Computed values

Compound & Symmetry & Theory & Remark & Bulk over shear modulus & Longitudinal sound speed [km/s] & Transverse sound speed [km/s] & Mean sound speed [km/s] & Debye temperature [K] & Minimum lattice thermal conductivity [W/(m K)] \\
\hline
CSbTiZr & P-3m1, no. 164 & r²SCAN & metallic, and in good metals electrons carry most of the heat & 2.82 & 5.50 & 2.70 & 3.03 & 355 & 0.94 \\
ZrTiRu & Imma & r²SCAN & metallic, and in good metals electrons carry most of the heat & 3.49 & 5.46 & 2.48 & 2.80 & 321 & 0.86 \\
Sc2HfTiAs4 & P2/m & r²SCAN & metallic, and in good metals electrons carry most of the heat & 1.49 & 5.42 & 3.23 & 3.57 & 395 & 0.91 \\
CaPdY & C2/m, no. 12 & r²SCAN & metallic, and in good metals electrons carry most of the heat & 3.38 & 3.91 & 1.80 & 2.03 & 195 & 0.44 \\